rhombohedral Ag3GeF7 (space group R3m)
functional: r2SCAN
energy of formation: -1.77 eV per atom

cubic Fe4CoTi (space group F-43m)
functional: r2SCAN
remark: doubtful
energy of formation: -0.03 eV per atom

Cu3CoPtNi (space group P4mm)
functional: AM05
energy of formation: 0.08 eV per atom

cubic PtCo4Ti (space group F-43m)
functional: r2SCAN
remark: doubtful
energy of formation: -0.31 eV per atom

orthorhombic Al6Zn6LuY2 (space group Fmmm)
functional: PET-OMat-S (machine-learned potential)
energy of formation: -0.38 eV per atom

tetragonal CaCu2GeTe4 (space group I-42m)
functional: r2SCAN
energy of formation: -0.47 eV per atom

orthorhombic NiPtIr2 (space group Cmcm)
functional: PBEsol
energy of formation: 0.10 eV per atom

Ag2Sn3PbAs6 (space group P1)
functional: r2SCAN
energy of formation: -0.01 eV per atom

tetragonal Ag3SiTe4 (space group I-42m)
functional: r2SCAN
remark: doubtful: it includes the strain energy of another functional's geometry
energy of formation: -0.09 eV per atom

cubic Pb6SiO8 (space group F-43m)
functional: HSE06
energy of formation: -1.49 eV per atom

cubic Mo5Ti3 (space group Im-3m)
functional: PBEsol
energy of formation: -0.09 eV per atom

monoclinic Hg3Sn3Se2Te4 (space group C2/m), C2/m ordering, 33% unlike pairs
functional: vdW-DF-C09
remark: doubtful: it includes the strain energy of another functional's geometry
energy of formation: -0.27 eV per atom